Simulation summary

| crystal | symmetry | case | method | remark | result |
|---|---|---|---|---|---|
| Hf2ZrSnTi4O16 | C2 | - | B3LYP+D3(BJ) | doubtful: it includes the strain energy of another functional's geometry | energy of mixing ΔE_mix (reference states: HfZrTi2O8 and HfSnTi2O8, both in space group I-4) -0.106 meV per atom |
| alpha-cristobalite-like CO2 | P41212 | (001) surface, 9.9 Å film | r²SCAN | - | CBM depth below vacuum 3.18 eV |
| WMoSe4 | - | nanosheet | PBE | - | CBM depth below vacuum 3.63 eV |
| Sn4Se5S3 | - | sheet | PET-OMat-S (machine-learned potential) | doubtful: the cell and its end members may not have kept one structure | enthalpy of mixing from the two-dimensional end members SnSe2 and SnS2 of the same structure type 6.578 meV per atom |
| AgAl | P-6m2, No. 187 | - | WC | doubtful: it includes the strain energy of another functional's geometry | enthalpy of formation -0.07 eV/atom |
| TaTi3Si4 | Pmmm, No. 47 | Zr replacing Ta (ZrTa), 1 in 4 | PBE | - | DOS within ~0.4 eV of EF 0.610 states/eV per atom |
| (10-10)-oriented MnFeTe2 surface | P-3m1, No. 164 | 14.1 Å film | AM05 | - | work function 4.48 eV |
| SrCaAu4O8 | I-4, No. 82 | - | mBJ | - | orientationally averaged effective hole mass (harmonic average) 1.442 mₑ |